Relaxed structures from a DFT study of these cases:
- MoCl5 adsorbed on a full inhibitor layer of acetone (bound by acetone → C3H5O* + ½ H2; 4.7 per nm²) on bare W(110)
- the reaction MoCl5 → MoCl4* + Cl* at a full inhibitor layer of acetone (bound by acetone → C3H5O* + ½ H2; 4.7 per nm²) on bare W(110)
- the reaction [C3H5O]* + MoCl5 → Cl* + [C3H5O]MoCl4 at a full inhibitor layer of acetone (bound by acetone → C3H5O* + ½ H2; 4.7 per nm²) on bare W(110)
- MoCl5 adsorbed on a full inhibitor layer of acetone (bound by acetone → C3H5O* + ½ H2; 4.7 per nm²), less one molecule per cell, on bare W(110)
- the reaction MoCl5 → MoCl4* + Cl* at a full inhibitor layer of acetone (bound by acetone → C3H5O* + ½ H2; 4.7 per nm²), less one molecule per cell, on bare W(110)

They can include metastable forms and reference structures, such as a clean host or a free molecule. Learned potentials proposed many of the starting structures, and made any amorphous part.

A slab (C21Cl5H35MoO7W84, net moment 1.9 μB), relaxed in r2SCAN+rVV10 with the first 42 atoms held:
153
Lattice="12.9382 0 0 -5.9863 11.47 0 0 0 27.5" pbc="T T F"
W 3.862 0.273 6
W 11.586 0.819 6
W 6.373 1.365 6
W 1.159 1.912 6
W 8.883 2.458 6
W 3.669 3.004 6
W -1.545 3.55 6
W 6.179 4.096 6
W 0.965 4.643 6
W 8.69 5.189 6
W 3.476 5.735 6
W -1.738 6.281 6
W 5.986 6.827 6
W 0.772 7.374 6
W 8.497 7.92 6
W 3.283 8.466 6
W -1.931 9.012 6
W 5.793 9.558 6
W 0.579 10.104 6
W -4.635 10.651 6
W 3.09 11.197 6
W 0 0 8.235
W 7.724 0.546 8.235
W 2.51 1.092 8.235
W 10.235 1.639 8.235
W 5.021 2.185 8.235
W -0.193 2.731 8.235
W 7.531 3.277 8.235
W 2.317 3.823 8.235
W 10.042 4.37 8.235
W 4.828 4.916 8.235
W -0.386 5.462 8.235
W 7.338 6.008 8.235
W 2.124 6.554 8.235
W -3.09 7.101 8.235
W 4.635 7.647 8.235
W -0.579 8.193 8.235
W 7.145 8.739 8.235
W 1.931 9.285 8.235
W -3.283 9.832 8.235
W 4.441 10.378 8.235
W -0.772 10.924 8.235
W 0.754 7.37 10.438
W 3.847 0.278 10.468
W 11.568 0.831 10.462
W 6.362 1.36 10.452
W 1.17 1.927 10.46
W 8.885 2.471 10.515
W 3.644 3.005 10.461
W -1.539 3.536 10.487
W 6.198 4.101 10.483
W 0.958 4.647 10.471
W 8.687 5.197 10.471
W 3.476 5.724 10.467
W -1.725 6.298 10.507
W 5.98 6.844 10.457
W 8.492 7.917 10.484
W 3.287 8.458 10.467
W -1.914 9.008 10.462
W 5.808 9.54 10.457
W 0.57 10.084 10.497
W -4.629 10.659 10.463
W 3.112 11.212 10.488
W 5.038 2.115 12.605
W -0.15 2.746 12.616
W 4.828 4.922 12.601
W -0.414 5.477 12.644
W 2.138 6.547 12.623
W -3.091 7.231 12.623
W 1.965 9.237 12.594
W -3.226 9.844 12.599
W -5.943 11.442 12.585
W 7.772 0.576 12.659
W 2.529 1.08 12.698
W 7.439 3.261 12.68
W 2.351 3.783 12.71
W 10.052 4.348 12.743
W 7.273 6.045 12.725
W 4.647 7.609 12.672
W 7.11 8.781 12.685
W 4.454 10.33 12.653
W -0.672 10.9 12.678
W 10.257 1.658 12.805
W -0.556 8.189 12.965
O 8.34 4.575 14.08
O 3.616 4.412 14.324
O -3.426 11.17 14.295
O 0.452 11.462 14.329
O 9.034 0.891 14.364
O 11.635 2.351 14.382
C 3.307 6.8 14.536
C 8.475 6.894 14.513
C 3.166 9.934 14.498
C 7.253 10.348 14.515
C 6.115 2.387 14.569
C -1.538 4.763 14.563
H -0.409 4.768 14.62
H -3.32 6.844 14.597
H 2.037 9.856 14.593
C 5.561 1.027 14.67
C 2.773 5.46 14.69
H 4.423 6.859 14.713
H 7.753 9.375 14.719
C -4.746 11.456 14.651
C 10.852 3.433 14.775
C 7.747 5.678 14.787
O -0.473 8.231 14.836
C 3.74 11.226 14.78
H 7.168 2.43 14.893
H 5.519 3.088 15.149
H 2.815 7.503 15.202
H 8.151 7.685 15.187
H 3.609 9.185 15.151
H 6.406 10.432 15.181
H -1.928 5.507 15.255
H 1.819 1.773 15.68
C 1.162 0.912 15.826
H 1.41 4.183 15.765
H -1.709 11.203 15.827
C 4.77 0.699 15.9
H 9.289 2.455 15.933
H 6.138 4.753 15.879
C 1.926 5.139 15.886
H 11.168 0.748 16.05
H 0.149 1.279 15.968
C 10.055 3.219 16.03
C 6.988 5.414 16.036
H -2.629 9.123 16.007
H 4.018 1.462 16.092
H 1.19 5.925 16.061
C 4.455 11.413 16.079
C -0.593 8.495 16.159
H 9.591 4.154 16.336
H 6.616 6.37 16.408
H 4.943 10.492 16.389
H 1.491 8.673 16.495
H -2.428 7.498 16.642
H 1.465 0.37 16.729
H 5.465 0.671 16.747
C -1.999 8.504 16.651
H 10.741 2.913 16.828
H 7.626 4.992 16.821
H 2.567 5.073 16.773
H 9.7 0.181 16.851
C 0.493 8.706 16.908
Cl 4.495 7.919 17.427
Cl 7.665 8.786 17.407
H -2.062 8.879 17.67
H 0.391 8.913 17.964
Mo 5.816 8.926 19.025
Cl 6.175 11.168 19.076
Cl 6.997 7.608 20.406
Cl 3.983 9.093 20.443

A slab (C21Cl5H35MoO7W84, net moment 1.9 μB), relaxed in r2SCAN+rVV10 with the first 42 atoms held:
153
Lattice="12.9382 0 0 -5.9863 11.47 0 0 0 27.5" pbc="T T F"
W 3.862 0.273 6
W 11.586 0.819 6
W 6.373 1.365 6
W 1.159 1.912 6
W 8.883 2.458 6
W 3.669 3.004 6
W -1.545 3.55 6
W 6.179 4.096 6
W 0.965 4.643 6
W 8.69 5.189 6
W 3.476 5.735 6
W -1.738 6.281 6
W 5.986 6.827 6
W 0.772 7.374 6
W 8.497 7.92 6
W 3.283 8.466 6
W -1.931 9.012 6
W 5.793 9.558 6
W 0.579 10.104 6
W -4.635 10.651 6
W 3.09 11.197 6
W 0 0 8.235
W 7.724 0.546 8.235
W 2.51 1.092 8.235
W 10.235 1.639 8.235
W 5.021 2.185 8.235
W -0.193 2.731 8.235
W 7.531 3.277 8.235
W 2.317 3.823 8.235
W 10.042 4.37 8.235
W 4.828 4.916 8.235
W -0.386 5.462 8.235
W 7.338 6.008 8.235
W 2.124 6.554 8.235
W -3.09 7.101 8.235
W 4.635 7.647 8.235
W -0.579 8.193 8.235
W 7.145 8.739 8.235
W 1.931 9.285 8.235
W -3.283 9.832 8.235
W 4.441 10.378 8.235
W -0.772 10.924 8.235
W 0.754 7.37 10.438
W 3.847 0.278 10.468
W 11.569 0.832 10.462
W 6.362 1.36 10.451
W 1.171 1.927 10.46
W 8.885 2.472 10.515
W 3.644 3.005 10.461
W -1.539 3.535 10.488
W 6.198 4.101 10.483
W 0.958 4.647 10.472
W 8.687 5.197 10.47
W 3.476 5.724 10.467
W -1.725 6.298 10.507
W 5.98 6.845 10.457
W 8.493 7.916 10.485
W 3.287 8.458 10.467
W -1.914 9.008 10.461
W 5.808 9.54 10.457
W 0.569 10.084 10.496
W -4.629 10.659 10.463
W 3.112 11.213 10.487
W 5.037 2.114 12.605
W -0.149 2.746 12.615
W 4.829 4.923 12.6
W -0.413 5.478 12.643
W 2.138 6.548 12.623
W -3.09 7.232 12.624
W 1.966 9.238 12.592
W -3.227 9.845 12.599
W -5.942 11.441 12.584
W 7.77 0.576 12.658
W 2.529 1.081 12.698
W 7.437 3.261 12.678
W 2.351 3.783 12.71
W 10.048 4.349 12.741
W 7.275 6.045 12.725
W 4.646 7.609 12.671
W 7.111 8.779 12.685
W 4.455 10.331 12.653
W -0.673 10.901 12.678
W 10.259 1.654 12.803
W -0.555 8.19 12.964
O 8.337 4.574 14.079
O 3.617 4.416 14.324
O -3.43 11.165 14.295
O 0.453 11.46 14.329
O 9.028 0.898 14.363
O 11.634 2.356 14.381
C 3.308 6.804 14.536
C 8.477 6.892 14.517
C 3.166 9.939 14.495
C 7.248 10.343 14.516
C 6.114 2.385 14.57
C -1.537 4.769 14.561
H -0.408 4.774 14.617
H -3.318 6.841 14.6
H 2.037 9.856 14.589
C 5.56 1.024 14.669
C 2.774 5.464 14.69
H 4.425 6.863 14.712
H 7.747 9.369 14.72
C -4.751 11.449 14.653
C 10.852 3.44 14.774
C 7.748 5.677 14.789
O -0.466 8.236 14.835
C 3.735 11.234 14.779
H 7.165 2.427 14.898
H 5.516 3.085 15.15
H 2.817 7.508 15.201
H 8.156 7.684 15.19
H 3.609 9.193 15.151
H 6.399 10.427 15.18
H -1.926 5.513 15.253
H 1.818 1.767 15.677
C 1.159 0.908 15.825
H 1.414 4.187 15.768
H -1.71 11.199 15.824
C 4.768 0.695 15.898
H 9.283 2.467 15.929
H 6.12 4.771 15.868
C 1.927 5.145 15.886
H 11.162 0.756 16.048
H 0.147 1.276 15.967
C 10.055 3.226 16.029
C 6.984 5.41 16.035
H -2.621 9.124 16.014
H 4.016 1.457 16.091
H 1.189 5.93 16.059
C 4.449 11.421 16.076
C -0.584 8.498 16.158
H 9.597 4.162 16.339
H 6.633 6.368 16.422
H 4.938 10.5 16.384
H 1.5 8.684 16.49
H -2.416 7.495 16.64
H 1.463 0.369 16.729
H 5.462 0.665 16.746
C -1.988 8.502 16.653
H 9.694 0.187 16.85
H 10.738 2.911 16.826
H 7.613 4.962 16.811
H 2.568 5.082 16.774
C 0.503 8.714 16.905
Cl 4.518 7.941 17.408
Cl 7.693 8.774 17.431
H -2.05 8.871 17.675
H 0.403 8.92 17.961
Mo 5.815 8.984 19.005
Cl 6.214 11.22 19.02
Cl 3.944 9.222 20.368
Cl 6.939 7.693 20.454

A slab (C21H35O7W84), relaxed in r2SCAN+rVV10 with the first 42 atoms held:
147
Lattice="12.9382 0 0 -5.9863 11.47 0 0 0 25" pbc="T T F"
W 3.862 0.273 6
W 11.586 0.819 6
W 6.373 1.365 6
W 1.159 1.912 6
W 8.883 2.458 6
W 3.669 3.004 6
W -1.545 3.55 6
W 6.179 4.096 6
W 0.965 4.643 6
W 8.69 5.189 6
W 3.476 5.735 6
W -1.738 6.281 6
W 5.986 6.827 6
W 0.772 7.374 6
W 8.497 7.92 6
W 3.283 8.466 6
W -1.931 9.012 6
W 5.793 9.558 6
W 0.579 10.104 6
W -4.635 10.651 6
W 3.09 11.197 6
W 0 0 8.235
W 7.724 0.546 8.235
W 2.51 1.092 8.235
W 10.235 1.639 8.235
W 5.021 2.185 8.235
W -0.193 2.731 8.235
W 7.531 3.277 8.235
W 2.317 3.823 8.235
W 10.042 4.37 8.235
W 4.828 4.916 8.235
W -0.386 5.462 8.235
W 7.338 6.008 8.235
W 2.124 6.554 8.235
W -3.09 7.101 8.235
W 4.635 7.647 8.235
W -0.579 8.193 8.235
W 7.145 8.739 8.235
W 1.931 9.285 8.235
W -3.283 9.832 8.235
W 4.441 10.378 8.235
W -0.772 10.924 8.235
W 3.854 0.27 10.445
W 6.369 1.362 10.449
W 3.657 3.025 10.44
W 5.976 6.847 10.448
W 0.752 7.375 10.445
W 11.586 0.825 10.482
W 1.178 1.916 10.46
W 8.89 2.468 10.521
W -1.536 3.527 10.494
W 6.2 4.102 10.477
W 0.957 4.641 10.482
W 8.687 5.197 10.459
W 3.468 5.731 10.465
W -1.722 6.294 10.497
W 8.494 7.924 10.486
W 3.278 8.463 10.472
W -1.919 9.021 10.475
W 5.809 9.539 10.462
W 0.564 10.091 10.506
W -4.631 10.64 10.463
W 3.108 11.212 10.489
W 2.522 1.115 12.575
W 5.041 2.137 12.586
W 4.819 4.934 12.588
W -0.416 5.472 12.634
W 2.133 6.551 12.649
W -3.093 7.202 12.573
W 1.947 9.241 12.606
W 4.452 10.349 12.638
W -5.897 11.427 12.619
W 7.762 0.58 12.674
W -0.128 2.689 12.673
W 7.439 3.268 12.68
W 2.355 3.799 12.711
W 10.052 4.347 12.736
W 7.246 6.045 12.7
W 4.626 7.615 12.669
W 7.082 8.773 12.71
W -3.227 9.919 12.682
W -0.718 10.928 12.701
W 10.266 1.636 12.812
W -0.566 8.193 12.938
O 8.332 4.593 14.098
O 3.618 4.423 14.33
O 6.378 0.026 14.361
O 9.04 0.883 14.38
O 11.621 2.357 14.408
C 8.442 6.948 14.433
C -1.566 4.776 14.544
C 3.196 9.927 14.493
C 5.471 1.071 14.616
C 6.066 2.421 14.581
H -0.443 4.814 14.638
C 3.293 6.809 14.575
H -3.361 6.944 14.582
H 2.066 9.834 14.592
C 7.182 10.164 14.632
H -5.692 11.338 14.561
C 2.758 5.461 14.691
C 7.711 5.723 14.736
H 4.409 6.873 14.738
C 10.819 3.445 14.755
O -0.601 8.225 14.846
O -3.426 9.788 14.802
C 3.777 11.222 14.768
H 7.107 2.426 14.935
H 8.064 7.77 15.037
H 5.461 3.134 15.137
H 3.638 9.169 15.134
H -2.005 5.523 15.197
H 2.782 7.507 15.237
H 6.302 10.006 15.248
C -4.55 9.842 15.373
H -1.912 11.246 15.622
C 4.522 0.761 15.741
H 1.395 4.164 15.744
H 3.73 1.514 15.773
H 9.253 2.474 15.914
C 1.918 5.113 15.888
H 11.284 0.687 16.006
C 10.02 3.24 16.012
H 6.307 4.664 15.974
C 7.011 5.491 16.031
H 1.189 5.901 16.077
C 4.485 11.435 16.079
C -0.515 8.367 16.17
H 0.757 10.058 16.166
H 9.55 4.175 16.308
H 6.442 6.392 16.273
H 4.867 10.493 16.471
H -2.354 7.365 16.596
H 5.064 0.779 16.696
H 9.74 0.344 16.802
H 10.706 2.938 16.812
H 2.563 5.018 16.771
H -0.926 6.362 16.827
C 0.23 9.319 16.751
H 7.709 5.302 16.857
C -4.599 9.617 16.851
C -1.32 7.374 16.951
H 7.507 8.964 17.123
H -3.659 9.204 17.212
H -4.779 10.576 17.35
H 0.258 9.387 17.829
H -1.31 7.622 18.012

A slab (C21Cl5H35MoO7W84, net moment 2.4 μB), relaxed in r2SCAN+rVV10 with the first 42 atoms held:
153
Lattice="12.9382 0 0 -5.9863 11.47 0 0 0 27.5" pbc="T T F"
W 3.862 0.273 6
W 11.586 0.819 6
W 6.373 1.365 6
W 1.159 1.912 6
W 8.883 2.458 6
W 3.669 3.004 6
W -1.545 3.55 6
W 6.179 4.096 6
W 0.965 4.643 6
W 8.69 5.189 6
W 3.476 5.735 6
W -1.738 6.281 6
W 5.986 6.827 6
W 0.772 7.374 6
W 8.497 7.92 6
W 3.283 8.466 6
W -1.931 9.012 6
W 5.793 9.558 6
W 0.579 10.104 6
W -4.635 10.651 6
W 3.09 11.197 6
W 0 0 8.235
W 7.724 0.546 8.235
W 2.51 1.092 8.235
W 10.235 1.639 8.235
W 5.021 2.185 8.235
W -0.193 2.731 8.235
W 7.531 3.277 8.235
W 2.317 3.823 8.235
W 10.042 4.37 8.235
W 4.828 4.916 8.235
W -0.386 5.462 8.235
W 7.338 6.008 8.235
W 2.124 6.554 8.235
W -3.09 7.101 8.235
W 4.635 7.647 8.235
W -0.579 8.193 8.235
W 7.145 8.739 8.235
W 1.931 9.285 8.235
W -3.283 9.832 8.235
W 4.441 10.378 8.235
W -0.772 10.924 8.235
W 6.362 1.358 10.441
W 3.648 3.018 10.445
W 5.984 6.834 10.428
W 0.751 7.371 10.436
W 5.805 9.55 10.449
W 3.853 0.266 10.451
W 11.592 0.821 10.5
W 1.176 1.905 10.501
W 8.89 2.469 10.518
W -1.541 3.526 10.506
W 6.201 4.101 10.47
W 0.953 4.636 10.495
W 8.691 5.189 10.466
W 3.471 5.729 10.456
W -1.728 6.29 10.511
W 8.502 7.907 10.468
W 3.275 8.465 10.461
W -1.913 9.009 10.463
W 0.56 10.085 10.498
W -4.62 10.65 10.468
W 3.112 11.215 10.494
W 5.035 2.125 12.586
W 4.831 4.938 12.584
W -0.412 5.501 12.642
W 2.119 6.561 12.641
W -3.107 7.215 12.623
W 4.618 7.601 12.621
W 7.063 8.698 12.592
W 1.94 9.242 12.588
W -3.267 9.846 12.629
W 7.747 0.584 12.651
W 2.527 1.134 12.658
W -0.172 2.669 12.709
W 7.42 3.25 12.672
W 2.386 3.876 12.722
W 7.302 6.04 12.726
W 4.439 10.361 12.679
W -0.719 10.918 12.684
W 6.969 11.384 12.724
W 10.274 1.623 12.81
W 10.051 4.355 12.756
W -0.583 8.208 12.954
O 8.309 4.523 14.092
O -4.034 11.106 14.117
O 0.405 11.453 14.343
O 8.97 0.966 14.363
O 11.512 2.366 14.413
O 3.701 4.567 14.355
C 3.361 6.938 14.505
C 6.888 9.939 14.516
C 3.126 10.003 14.491
C 5.484 1.011 14.625
C 6.045 2.374 14.581
Cl 1.613 2.569 14.6
C -1.5 4.801 14.58
H -0.374 4.786 14.635
H -3.263 6.656 14.649
C 8.559 6.799 14.567
H 4.493 7.006 14.63
H 7.539 9.037 14.618
H 2.001 9.886 14.599
C 2.851 5.603 14.729
C 10.805 3.512 14.788
C 7.737 5.634 14.788
O -0.522 8.236 14.848
C -5.317 11.165 14.793
C 3.685 11.307 14.774
H 7.087 2.407 14.93
H 5.43 3.072 15.147
H 6.001 9.824 15.125
H 8.279 7.621 15.213
H 2.886 7.656 15.166
H 3.586 9.271 15.151
H -1.853 5.563 15.271
H -1.953 11.211 15.589
C 4.575 0.668 15.771
H 6.097 4.728 15.847
H -2.759 9.163 15.814
H 3.855 1.471 15.935
H 9.176 2.62 15.913
C 9.988 3.334 16.034
H 1.425 4.524 15.993
C 2.062 5.402 15.991
C 6.944 5.385 16.024
C 10.338 0.051 16.101
H 11.084 0.836 16.066
C -0.72 8.613 16.124
C 0.732 0.27 16.184
H 1.439 6.279 16.172
H 0.188 1.206 16.297
H 9.585 4.292 16.352
H 6.549 6.345 16.364
H 1.77 0.46 16.458
H 4.802 10.605 16.477
H -2.536 7.612 16.627
C -2.15 8.632 16.553
H 1.333 8.86 16.557
H 5.177 0.542 16.679
H 9.561 0.346 16.817
H 10.65 2.981 16.832
H 7.556 4.971 16.834
H 2.762 5.302 16.83
C 0.315 8.911 16.917
H -5.659 11.023 16.902
H -2.257 9.107 17.527
H 0.147 9.196 17.945
Cl -1.203 5.584 18.176
Cl 1.06 2.963 18.505
Mo 0.595 4.997 19.44
Cl 2.243 6.568 19.51
Cl 0.007 4.844 21.607

A slab (C21Cl5H35MoO7W84, net moment 2.6 μB), relaxed in r2SCAN+rVV10 with the first 42 atoms held:
153
Lattice="12.9382 0 0 -5.9863 11.47 0 0 0 27.5" pbc="T T F"
W 3.862 0.273 6
W 11.586 0.819 6
W 6.373 1.365 6
W 1.159 1.912 6
W 8.883 2.458 6
W 3.669 3.004 6
W -1.545 3.55 6
W 6.179 4.096 6
W 0.965 4.643 6
W 8.69 5.189 6
W 3.476 5.735 6
W -1.738 6.281 6
W 5.986 6.827 6
W 0.772 7.374 6
W 8.497 7.92 6
W 3.283 8.466 6
W -1.931 9.012 6
W 5.793 9.558 6
W 0.579 10.104 6
W -4.635 10.651 6
W 3.09 11.197 6
W 0 0 8.235
W 7.724 0.546 8.235
W 2.51 1.092 8.235
W 10.235 1.639 8.235
W 5.021 2.185 8.235
W -0.193 2.731 8.235
W 7.531 3.277 8.235
W 2.317 3.823 8.235
W 10.042 4.37 8.235
W 4.828 4.916 8.235
W -0.386 5.462 8.235
W 7.338 6.008 8.235
W 2.124 6.554 8.235
W -3.09 7.101 8.235
W 4.635 7.647 8.235
W -0.579 8.193 8.235
W 7.145 8.739 8.235
W 1.931 9.285 8.235
W -3.283 9.832 8.235
W 4.441 10.378 8.235
W -0.772 10.924 8.235
W 6.36 1.358 10.449
W 5.987 6.837 10.437
W 0.756 7.37 10.436
W 5.803 9.546 10.443
W 3.848 0.264 10.46
W 11.583 0.832 10.478
W 1.179 1.919 10.492
W 8.891 2.474 10.521
W 3.642 3.004 10.464
W -1.545 3.53 10.507
W 6.2 4.1 10.47
W 0.953 4.635 10.492
W 8.689 5.192 10.468
W 3.477 5.727 10.454
W -1.724 6.292 10.511
W 8.503 7.915 10.471
W 3.28 8.462 10.457
W -1.912 9.008 10.46
W 0.565 10.084 10.494
W -4.621 10.657 10.466
W 3.111 11.216 10.487
W 5.032 2.121 12.593
W 4.834 4.94 12.591
W -0.406 5.501 12.638
W 2.13 6.548 12.627
W -3.095 7.217 12.623
W 4.634 7.609 12.629
W 7.083 8.736 12.608
W 1.955 9.249 12.585
W -3.262 9.862 12.632
W 6.958 11.419 12.616
W 7.75 0.582 12.652
W 2.517 1.055 12.73
W -0.172 2.665 12.702
W 7.417 3.26 12.676
W 2.393 3.879 12.727
W 7.305 6.04 12.72
W 4.434 10.354 12.658
W -0.704 10.905 12.68
W 10.266 1.624 12.818
W 10.058 4.365 12.761
W -0.568 8.204 12.947
O 8.317 4.542 14.089
O -3.719 11.022 14.349
O 0.421 11.462 14.335
O 8.971 0.969 14.372
O 11.518 2.362 14.416
O 3.718 4.569 14.366
C 3.352 6.937 14.492
C 3.153 10.007 14.494
C 7.006 10.079 14.484
C 5.515 1.019 14.65
C 6.064 2.383 14.575
Cl 1.619 2.59 14.598
C -1.486 4.802 14.581
H -0.362 4.787 14.646
H -3.263 6.714 14.615
C 8.546 6.829 14.555
H 4.482 7.037 14.632
H 7.458 9.043 14.552
H 2.027 9.888 14.587
C 10.808 3.512 14.782
C 2.876 5.6 14.753
C 7.756 5.652 14.793
O -0.478 8.228 14.836
C -5.018 11.117 14.839
C 3.689 11.317 14.787
H 7.111 2.429 14.91
H 5.451 3.079 15.145
H 2.866 7.658 15.141
H 6.119 10.076 15.106
H 8.267 7.641 15.215
H 3.612 9.28 15.162
H -1.849 5.568 15.264
H -1.838 11.2 15.709
C 4.663 0.68 15.836
H 6.128 4.706 15.827
H 9.192 2.624 15.936
H -2.679 9.092 15.945
H 3.921 1.462 16.004
C 9.999 3.346 16.037
C 2.106 5.402 16.029
C 6.937 5.407 16.011
C 10.355 0.05 16.106
H 11.084 0.852 16.082
H 1.489 4.509 16.051
C -0.619 8.565 16.131
C 0.854 0.315 16.184
H 0.148 1.143 16.19
H 1.468 6.27 16.204
H 9.585 4.304 16.344
H 6.49 6.357 16.311
H 1.825 0.691 16.497
H 1.446 8.879 16.479
H 4.837 10.606 16.464
C -2.026 8.533 16.624
H 5.309 0.612 16.719
H -2.402 7.506 16.66
H 9.584 0.309 16.842
H 10.665 3 16.836
H 7.54 5.051 16.854
H 2.82 5.34 16.859
C 0.443 8.882 16.88
H -5.468 11.054 16.922
Cl 4.267 7.968 17.568
H -2.103 8.955 17.624
Cl 7.825 8.469 17.768
H 0.31 9.15 17.918
Mo 5.928 8.524 19.04
Cl 5.658 10.794 19.36
Cl 6.088 6.707 20.435

A slab (C21H35O7W84), relaxed in r2SCAN+rVV10 with the first 42 atoms held:
147
Lattice="12.9382 0 0 -5.9863 11.47 0 0 0 25" pbc="T T F"
W 3.862 0.273 6
W 11.586 0.819 6
W 6.373 1.365 6
W 1.159 1.912 6
W 8.883 2.458 6
W 3.669 3.004 6
W -1.545 3.55 6
W 6.179 4.096 6
W 0.965 4.643 6
W 8.69 5.189 6
W 3.476 5.735 6
W -1.738 6.281 6
W 5.986 6.827 6
W 0.772 7.374 6
W 8.497 7.92 6
W 3.283 8.466 6
W -1.931 9.012 6
W 5.793 9.558 6
W 0.579 10.104 6
W -4.635 10.651 6
W 3.09 11.197 6
W 0 0 8.235
W 7.724 0.546 8.235
W 2.51 1.092 8.235
W 10.235 1.639 8.235
W 5.021 2.185 8.235
W -0.193 2.731 8.235
W 7.531 3.277 8.235
W 2.317 3.823 8.235
W 10.042 4.37 8.235
W 4.828 4.916 8.235
W -0.386 5.462 8.235
W 7.338 6.008 8.235
W 2.124 6.554 8.235
W -3.09 7.101 8.235
W 4.635 7.647 8.235
W -0.579 8.193 8.235
W 7.145 8.739 8.235
W 1.931 9.285 8.235
W -3.283 9.832 8.235
W 4.441 10.378 8.235
W -0.772 10.924 8.235
W 0.756 7.371 10.441
W 3.849 0.279 10.469
W 11.568 0.827 10.469
W 6.364 1.362 10.451
W 1.167 1.924 10.461
W 8.885 2.472 10.514
W 3.644 3.005 10.461
W -1.539 3.535 10.485
W 6.197 4.102 10.482
W 0.96 4.65 10.47
W 8.687 5.199 10.471
W 3.475 5.724 10.467
W -1.726 6.295 10.505
W 5.979 6.843 10.456
W 8.494 7.918 10.48
W 3.285 8.458 10.467
W -1.913 9.008 10.464
W 5.806 9.54 10.459
W 0.57 10.087 10.494
W -4.628 10.66 10.461
W 3.112 11.213 10.487
W 5.041 2.115 12.607
W -0.152 2.75 12.606
W 4.824 4.92 12.6
W -0.412 5.477 12.64
W 2.144 6.542 12.635
W -3.095 7.229 12.615
W 1.958 9.239 12.593
W -3.226 9.849 12.599
W -5.928 11.425 12.604
W 7.777 0.575 12.662
W 2.532 1.081 12.695
W 7.445 3.267 12.677
W 2.354 3.778 12.71
W 10.056 4.339 12.746
W 7.264 6.056 12.725
W 4.643 7.613 12.673
W 7.103 8.787 12.673
W 4.45 10.336 12.664
W -0.667 10.895 12.674
W 10.25 1.663 12.804
W -0.558 8.188 12.928
O 8.339 4.565 14.102
O 6.424 0.007 14.335
O 3.609 4.404 14.333
O -3.397 11.186 14.301
O 9.05 0.872 14.372
O 11.637 2.332 14.384
C 8.485 6.883 14.507
C 3.145 9.914 14.499
C 1.253 0.025 14.617
C 6.132 2.407 14.566
H -0.41 4.749 14.62
C -1.536 4.752 14.559
H -3.32 6.805 14.61
C 3.302 6.797 14.559
H 2.018 9.867 14.607
C 7.298 10.336 14.552
C 5.551 1.056 14.658
C 2.748 5.454 14.673
H 4.416 6.845 14.732
C 10.84 3.418 14.753
C 7.726 5.675 14.77
O -0.474 8.197 14.84
H 7.847 9.401 14.767
C 3.767 11.194 14.763
H 7.183 2.431 14.895
H 5.538 3.117 15.138
H 8.159 7.699 15.144
H 3.576 9.15 15.14
H 2.798 7.496 15.223
H 6.44 10.424 15.203
H -1.924 5.493 15.256
H 1.806 1.844 15.604
H 1.368 4.181 15.733
C 1.177 0.968 15.783
H -2.688 9.174 15.825
H -1.725 11.264 15.842
C 4.765 0.754 15.9
H 0.159 1.317 15.935
H 9.292 2.432 15.923
H 6.189 4.704 15.927
C 1.894 5.13 15.866
C 10.05 3.205 16.016
C 6.994 5.426 16.044
H 1.161 5.92 16.04
H 11.186 0.692 16.065
H 4.021 1.529 16.08
C -0.666 8.559 16.112
C 4.446 11.38 16.089
H 9.574 4.137 16.312
H 6.545 6.371 16.358
H 4.898 10.447 16.429
C -2.097 8.6 16.546
H -2.515 7.589 16.579
H 1.387 8.79 16.559
H 1.531 0.466 16.693
H 5.464 0.731 16.745
H 9.672 0.192 16.827
H 10.744 2.914 16.813
H 2.529 5.043 16.758
H 7.657 5.087 16.849
C 0.368 8.837 16.918
H -2.192 9.046 17.535
H 0.193 9.132 17.943
